Calculated properties

Crystal & Space group & System & Functional & Remark & Result \\
\hline
Ba₃EuH₄Cl₄ & I4mm, tetragonal & - & GGA-PBEsol & - & longitudinal wave velocity of the polycrystalline aggregate 3.746 km s⁻¹; transverse acoustic velocity vT in polycrystalline form 2.081 km s⁻¹; ΘD (elastic) 249.9 K \\
Hf₂IrAl₃ & P6₃/mmc, hexagonal & (101̄0) surface, film 9.0 angstroms in thickness & r²SCAN & - & mean nearest-neighbour distance 2.704 angstrom; slab thickness between the outermost nuclei 7.786 angstrom; closest atom–atom distance 2.534 angstrom \\
Mg₄ZnSe₅ & R3m, rhombohedral & (112̄0) surface, film 4.1 angstroms in thickness & r²SCAN & - & IP 6.38 eV \\
YSc₂CBi & P2/m, monoclinic & substitutional germanium impurity at the bismuth site, 1 out of 6 & vdW-DF3-opt1 & - & N(E) within ~0.4 eV of EF 0.726 states/eV per atom \\
Ta₉Nb₂ & C2/m, monoclinic & (1 0 0) surface, film 7.7 angstroms in thickness & r²SCAN+SOC & - & work function φ 3.90 eV \\
ZrGa₂Al & I4̄m2, tetragonal & neutral vacancy on the zirconium sublattice, 36-atom supercell, referenced to the pure elements & MACE-MPA-0 (machine-learned potential) & - & E_f 2.71 eV \\
Sr₃TiFe₂O₉ & P3̄m1, trigonal & neutral vacancy on the oxygen sublattice (next to 1 Fe and 1 Ti), 45-atom supercell, referenced to the pure elements & r²SCAN & - & E_f 1.75 eV \\
W7MoN8 & P2 & neutral N vacancy (site 3 of 3), 32-atom cell, from the pure elements & optB88-vdW & doubtful: it includes the strain energy of another functional's geometry & E_f 0.20 eV \\
SrNiSiN & P4/nmm, tetragonal & (1 0 0) surface, film 7.5 angstroms in thickness & LDA & - & work function φ 3.23 eV \\
NaCl-type InAs & - & substitutional germanium impurity at the indium site, 1 out of 16 & r²SCAN & - & N(E) within ~0.4 eV of EF 0.522 states/eV per atom \\
Al₂InSi₃C₃N₃ & P31m, trigonal & - & SCAN+rVV10 & - & calculated energy band gap 3.35 eV \\
LaPdAuSn2 & P4/nmm & (100) surface, 9.2 Å film & GGA-PBEsol & - & N(E) within ~0.2 eV of EF 0.589 states/eV per atom \\